DFT results

Within RPBE, Mn<sub>2</sub>CdSi (P4/mmm) is found to have a magnetic moment of 1.2 μB per atom.
A neutral C vacancy in ordered Hf<sub>0.5</sub>Ti<sub>0.5</sub>C (R-3m) (28 atoms per supercell, pure elements as reference) was studied in PET-OMat-S (machine-learned potential), where its formation energy equals 0.7 eV.
Within HSE06@PBE, ordered Sn<sub>0.75</sub>Ge<sub>0.25</sub>O<sub>2</sub> (C2/m) is found to have a calculated width of the largest electronic gap close to E<sub>F</sub> of 2.741 eV and a calculated E<sub>LUMO</sub> − E<sub>HOMO</sub> of 2.741 eV.
A (110)-oriented surface of InGaAlP<sub>3</sub> (C222<sub>1</sub>) (film thickness 5.3 Å) was studied in DFT (r2SCAN), where its IP equals 4.7 eV.
ordered BiSbS<sub>1.5</sub>Se<sub>1.5</sub> (Cm) was studied in HSE03, where its calculated bandgap energy equals 0.6 eV.
A neutral Pb vacancy (site 1 of 2) in PbGeC<sub>2</sub> (P3m1) (32 atoms per supercell, pure elements as reference) was studied in MACE-MPA-0 (machine-learned potential), where its formation energy equals 2.9 eV.
A neutral native Co interstitial in fcc cobalt (27 atoms per supercell, pure elements as reference) was studied in DFT (PBEsol) (remark: doubtful), where its formation energy equals 5.2 eV.
Within DFT (PBEsol), α-aluminum fluoride (remark: doubtful: it includes the strain energy of another functional's geometry) is found to have a formation energy of -3.6 eV per atom. Measurements on it find a formation enthalpy of -1510 kJ/mol (trigonal, 298.15 K).
Within DFT (PBE), a (110)-oriented surface of Fe<sub>2</sub>CuNi (P4/mmm) (film thickness 3.6 Å) is found to have a density of states within about 0.2 eV of the Fermi energy of 0.945 states/eV per atom, a spin polarization around the Fermi energy of -69.85 % and a maximum local spin moment of 2.826 μ_B.
The (110) surface of B2 CoTi (Pm-3m) (12.7 Å film) was studied in vdW-DF2, where its magnetic moment equals 0.2 μB per atom.
A (010)-oriented surface of Nb<sub>6</sub>AsP<sub>5</sub> (Imm2) (film thickness 5.0 Å) was studied in DFT (PBEsol), where its WF equals 4.6 eV.
Within PBE+D3(BJ), a neutral S antisite on the Mo site in ZrMoS<sub>4</sub> (P-6m2) (24 atoms per supercell) is found to have a mean outward relaxation of the nearest neighbours around the defect of 0.080 angstrom and a greatest distance moved by any host atom of 0.143 angstrom.